Computed values

r²SCAN with independent particles and HSE06's gap, at 589 nm gives Sc2Hf2O7 (No. 38) a RI at 589 nm of 2.10.
r²SCAN with independent particles and HSE06's gap, at 589 nm gives CsTl(NO3)2 (No. 160) (gap: HSE06, wavelength: 589, thickness: 500) a RI at 589 nm of 1.67 and a birefringence at 589 nm of 0.251.
PBE with independent particles and HSE06's gap, at 589 nm gives KICl2 (No. 194) (gap: HSE06, wavelength: 589, thickness: 500) a RI at 589 nm of 1.84 and a birefringence at 589 nm of 0.843.
r²SCAN with independent particles and HSE06's gap, at 589 nm predicts that zircon-type ScVO4 (I41/amd) has a RI at 589 nm of 2.22.
r²SCAN with independent particles and HSE06's gap, at 589 nm gives LuAlO3 (R3c) a RI at 589 nm of 1.95. As measured, LuAlO3 (Pnma) has a refractive index of 1.94 (single crystal, at 365 nm, Ce-activated).
r²SCAN with independent particles and HSE06's gap, at 589 nm gives CaThV2O8 (I-4m2) a RI at 589 nm of 2.07.
r²SCAN with independent particles and HSE06's gap, at 589 nm gives alpha-LiAlO2 (No. 166) a RI at 589 nm of 1.68. When LiAlO2 (phase not stated) is measured, the refractive index is 1.606 (at 589 nm, along c).
r²SCAN with independent particles and HSE06's gap, at 589 nm gives ZrTiO4 (No. 141) a RI at 589 nm of 2.15. When ZrTiO4 (Pbcn) is measured, the refractive index is 2.2 (film, at 500 nm).
r²SCAN with independent particles and HSE06's gap, at 589 nm predicts that KNbO2 (No. 194) (gap: HSE06, wavelength: 589, thickness: 500) has a RI at 589 nm of 3.17 and a birefringence at 589 nm of 1.381.
PBE with independent particles and HSE06's gap, at 589 nm gives Cs3Ag3Sb2 (No. 166) (gap: HSE06, wavelength: 589, thickness: 500) a RI at 589 nm of 3.45 and a birefringence at 589 nm of 0.169.
r²SCAN with independent particles and HSE06's gap, at 589 nm predicts that MgNiO3 (No. 148) (gap: HSE06, wavelength: 589, thickness: 500) (remark: on HSE06's gap) has a RI at 589 nm of 2.81 and a birefringence at 589 nm of 0.215.
r²SCAN+rVV10 with independent particles and HSE06's gap, at 589 nm predicts that Ga3IrSeS2 (No. 8) (gap: HSE06, wavelength: 589, thickness: 500) has a RI at 589 nm of 3.46 and a birefringence at 589 nm of 0.265.
r²SCAN with independent particles and HSE06's gap, at 589 nm gives cubic ThO2 a RI at 589 nm of 2.07. In the lab, ThO2 (Fm-3m) shows a refractive index of 2.135 (single crystal, at 435.8 nm, immersion).